[PBEsol] Br6CdRbY (space group P312, #149): Hill-averaged shear modulus G_H = 4.58 GPa, E_VRH = 12.21 GPa, C11 = 26.12 GPa, C12 = 13.62 GPa, C13 = 9.39 GPa
[LDA] BiSbSeTe2 (space group P2/m, #10), uniaxially strained by -0.75% along [010]: E_strain = 0.321 meV/atom, uniaxial normal stress (compression negative) = -0.446 GPa
[PBEsol] Cu2IrMn (space group I4/mmm, #139): net magnetization = 0.93 μ_B/atom
[rSCAN] MoRh2W (space group Pmm2, #25) (remark: doubtful: it includes the strain energy of another functional's geometry): formation energy = -0.17 eV/atom
[r2SCAN+D4] Cd3S4Zn (space group P-43m, #215): static dielectric constant = 8.9
[MS-PBEl] Al3V2 (space group C2/m, #12): average volume per atom = 14.6 Å3/atom
[MACE-MPA-0 (machine-learned potential)] GaInO6Sc2 (space group P-3m1, #164), uniaxially strained by -1% along [0001] (remark: without LO-TO splitting): highest Γ-point phonon frequency = 584 cm-1
[LAK] CN2VW2 (space group Amm2, #38): electronic DOS in a window of about ±0.2 eV centered on the Fermi energy = 0.348 states/eV per atom
[LDA] MgPtNiZn (space group I-4m2) (remark: doubtful: it includes the strain energy of another functional's geometry): formation energy = -0.47 eV/atom
[r²SCAN] TiIn3 (space group I4/mmm): electronic DOS in a window of about ±0.2 eV centered on the Fermi energy = 0.484 states/eV per atom, average Fermi velocity = 4.727 10⁵ m/s
[HSEsol+SOC] CaGeF6 (space group R-3) (remark: without LO-TO splitting): highest Γ-point phonon frequency = 678 cm-1
[PET-OMat-S (machine-learned potential)] Hf5SnSe12 (space group F222): average volume per atom = 26.6 Å3/atom
[TASK] Be3S4Te2Zn3 (space group P3m1, #156): m_e* = 0.29 m₀
[vdW-DF-cx] rhombohedral LaAlO3 (space group R-3c), -1.5% biaxial strain in the (0001) plane: E_strain = 7.143 meV/atom, mean in-plane stress σ_∥ (positive = tensile) = -6.941 GPa
[PBEsol] GaMgPd (space group P-6m2, #187): electron-phonon resistivity at 300 K = 8.3 micro-ohm cm
[HSE06] Mo2Ta2V (space group R-3m, #166): theoretical bandgap energy = 0.00 eV
[r²SCAN] Ba4SeTe3 (space group Pmmm): maximum first-shell bond length around tellurium = 3.570 Å
[r²SCAN] F6Li2MoNa (space group R-3, #148), uniaxially strained by -3% along [0001]: min. optical phonon freq. at Γ (imag. as negative) = 118.5 cm-1
[r²SCAN] LaRb2S4Sc (space group P2/m, #10): average volume per atom = 27.7 Å3/atom
[r²SCAN] MoSi2-type AlAu2: min. optical phonon freq. at Γ (imag. as negative) = 86.25 cm-1
[r²SCAN] BaHN (space group I4mm, #107): static dielectric constant = 18.0
[DD-RSH-CAM] CdMg3Se4 (space group R-3m, #166): theoretical min. direct gap = 2.642 eV
[TM] Ba2SrO3 (space group Cmcm), at 3 GPa: theoretical bandgap energy = 2.48 eV
[PBEsol] SrHe2TiF6 (space group Fm-3m): static dielectric constant = 6.0
[PET-MAD-S 1.6 (machine-learned potential)] Al3PtTiW (space group Amm2, #38), uniaxially strained by -2% along [010]: E_strain = 2.049 meV/atom, uniaxial normal stress (compression negative) = -2.178 GPa
[PET-OMat-S+D3(BJ) (machine-learned potential)] Br5CsLi3Rb (space group Cm, #8) (remark: without LO-TO splitting): highest Γ-point phonon frequency = 354 cm-1
[r²SCAN] F4K3Rb (space group Cmmm, #65): average volume per atom = 19.7 Å3/atom
[PBEsol] C3Ta2V (space group P4/mmm, #123): min. optical phonon freq. at Γ (imag. as negative) = 83.24 cm-1
[optB88-vdW] KCN (space group Pmmn): formation energy = -0.44 eV/atom [expt.: KCN (Fm-3m): formation enthalpy -113 kJ/mol, or -0.3904 eV/atom (298 K)]
[SCAN] B2CTe (space group I-42d): average volume per atom = 11.4 Å3/atom
[PBEsol] Sr2Hf3O8 (space group C2/m), at 3 GPa: theoretical min. direct gap = 4.462 eV
[r²SCAN] Co5MnNi2 (space group I4/mmm, #139): average volume per atom = 11.1 Å3/atom